Computed values

r2SCAN shifted to the HSE06 gap run on Hf2FePdSb2 (No. 122) finished: ordinary index no at 589 nm (E ⊥ c) = 5.72, refractive index nc at 589 nm = 5.89
DFT (r2SCAN) run on LiHoO2 (P21/c) finished: minimum Li–O interatomic distance = 1.89 Å, minimum Ho–O interatomic distance = 2.19 Å
DFT (r2SCAN) run on Pd12Au3Al (P4/mmm) finished: magnetization M = 0.0 Bohr magnetons per atom
r2SCAN+rVV10 run on NaErCl4 (P2/c) (remark: 4f levels left out) finished: E_hull = 3 meV atom⁻¹, crystal density = 3.51 g/cm³
DFT (r2SCAN) run on YSc4S5 (Immm) finished: shear modulus = 56.8 GPa, Young's modulus = 144 GPa, transverse contraction ratio = 0.27, crystal density = 3.87 g/cm³, bulk modulus (K) = 104 GPa, universal elastic anisotropy (AU) = 1.7
DFT (r2SCAN) run on Zr2WSi2 (No. 127) finished: mean ε2 over 800–2500 nm (interband only, no Drude term) = 37
DFT (r2SCAN) run on WMoNiRu (No. 47) (remark: metallic, and in good metals electrons carry most of the heat) finished: electronic thermal conductivity from the Wiedemann–Franz law at room temperature = 53 W/(m K), ratio of bulk modulus to shear modulus = 2.31, longitudinal acoustic velocity = 5.91 km s⁻¹, shear sound velocity = 3.10 km s⁻¹, average sound velocity = 3.46 km s⁻¹, θ_Debye = 430 K, κ_min = 1.2 W/(m K)
r2SCAN+rVV10 run on Ba6AuBi2I3 (No. 12) finished: Bi 6p orbital occupancy per atom = 5.0, band center ε_6p − E_VBM of occupied Bi states = -1.62 eV, I 5p orbital occupancy per atom = 5.7, band center ε_5p − E_VBM of occupied I states = -4.97 eV
DFT (r2SCAN) run on Sc4CoNi2Ir (R-3m) finished: magnetization M = 0.2 Bohr magnetons per atom
DFT (r2SCAN) run on Zr3NiPt2Ga2Al (No. 38) finished: product of resistivity and electron mean free path along the least favourable axis = 410 ×10⁻¹⁶ Ω m²
DFT (r2SCAN) run on La3BeScS7 (P63) finished: ⟨q_Bader⟩(La) = 1.95 e, ⟨q_Bader⟩(Be) = 1.68 e, ⟨q_Bader⟩(Sc) = 1.80 e, ⟨q_Bader⟩(S) = -1.33 e
r2SCAN+U run on Rb8Fe2O7 (No. 14) finished: shear modulus = 16.5 GPa, Young's modulus = 43.1 GPa, transverse contraction ratio = 0.30, crystal density = 4.11 g/cm³, bulk modulus (K) = 36.3 GPa, universal elastic anisotropy (AU) = 0.32
DFT (r2SCAN) run on NaCrAsO (No. 51) finished: sodium electric field gradient (Vzz) = 1.56 ×10²¹ V/m², sodium electric field gradient (EFG) asymmetry parameter = 0.07, magnitude of the Na quadrupole coupling constant = 3.91 MHz, highest zero-field quadrupole resonance frequency of the Na nuclei = 1.96 MHz, chromium electric field gradient (Vzz) = -8.23 ×10²¹ V/m², chromium electric field gradient (EFG) asymmetry parameter = 0.36
r2SCAN+rVV10 run on Co2PdTe6 (No. 162) finished: volume per atom = 23 Å^3/atom
DFT (r2SCAN) run on SrPtAl9 (P63/mmc) finished: volume per atom = 19 Å^3/atom
DFT (r2SCAN) run on La8NiAl2 (C2/m) finished: magnitude of the Al quadrupole coupling constant = 4.45 MHz, highest zero-field quadrupole resonance frequency of the Al nuclei = 1.23 MHz
DFT (r2SCAN) run on calcium iridate (No. 167) finished: magnitude of the O quadrupole coupling constant = 7.42 MHz, highest zero-field quadrupole resonance frequency of the O nuclei = 2.22 MHz
DFT (r2SCAN) run on CaTiF6 (Fm-3m) finished: calculated direct band gap = 5.39 eV
DFT (r2SCAN) run on Hf5Ti (P-62m) finished: ε1 at 633 nm = 2.1, imaginary part of the dielectric constant at a wavelength of 633 nm = 27
DFT (r2SCAN) run on WMo5 (No. 12) finished: elastic stiffness constant C44 = 169 GPa, elastic stiffness constant C55 = 113 GPa, elastic stiffness constant C66 = 114 GPa, elastic stiffness constant C15 = 0.7 GPa, elastic stiffness constant C25 = -0.4 GPa, elastic stiffness constant C35 = 2.1 GPa
r2SCAN+rVV10 run on Sr3La3ScTe8 (No. 166) finished: shear modulus = 22.7 GPa, Young's modulus = 57.6 GPa, transverse contraction ratio = 0.27, crystal density = 5.30 g/cm³, bulk modulus (K) = 41.4 GPa, universal elastic anisotropy (AU) = 1.8
DFT (r2SCAN) run on Co3Zn2Ge2 (No. 166) finished: relative change in magnetic moment per unit volumetric strain, (dM/M)/(dV/V) = 13.4, bulk modulus (K) = 148 GPa
DFT (r2SCAN) run on SrPt2Zn3 (No. 191) finished: volume per atom = 18 Å^3/atom
DFT (r2SCAN) run on Hf3Zr2Ga3 (No. 193) finished: Ga 4p orbital occupancy per atom = 2.5, occupied Ga 4p band center relative to the Fermi level = -2.00 eV